Compound & Symmetry & Case & Functional & Remark & Electron affinity [eV] & expt. \\
\hline
w-BN & P63mc & (11-20) surface, 5.1 Å film & revPBE & - & 2.46 & BN (cubic, F-43m): electron affinity = -0.3 eV \\
HfZrSnSe2S4 & - & two-dimensional structure & DFT (PBEsol) & doubtful & 5.38 & - \\
zinc telluride (ZnTe) & P63mc & (10-10) slab, 7.4-Å-thick slab & HSE06@PBE & - & 3.35 & ZnTe (zincblende, F-43m): electron affinity = 3.53 eV \\
ordered Ga0.4Al0.6As & I-4m2 & (100) slab, 4.1-Å-thick slab & DFT (PBE) & - & 3.71 & - \\
ordered GaP0.4As0.6 & Cm & (010) slab, 5.9-Å-thick slab & PBEsol+D3 & - & 4.97 & - \\
ordered In0.8Ga0.2P0.4As0.6 & Imm2 & (100) slab, 8.5-Å-thick slab & PBE+D3 & - & 4.11 & - \\
ordered Ga0.5Al0.5P & R3m & (11-20) slab, 5.8-Å-thick slab & LAK & - & 4.92 & - \\
WSTe & R3m & two-dimensional structure, number of layers: 2 & HSE06@PBE & doubtful & 2.76 & - \\